Computed values

the gas-phase reaction CH3CH2N(CH3)CH3 → HN(CH3)2 + C2H4
functional: ωB97M-V//PBE0-D3(BJ)
remark: not checked against measurements
reaction enthalpy at 298 K: 88.0 kJ/mol

clean (-111) facet of m-HfO<sub>2</sub>, band of the antisymmetric N-C stretch of CH3 bonded to N (mixed with the rock of CH3 bonded to N; the lower in wavenumber of 2 such; one mode per cell) at the reacting site after the step SiMe2(NMe2)2 → SiMe2(NMe2)* + NMe2*, 1.3 nm² per periodic cell
functional: DFT-PBEsol
remark: such values missed their lab check in r2SCAN+rVV10; the product may have lower forms
harmonic wavenumber: 1025 cm-1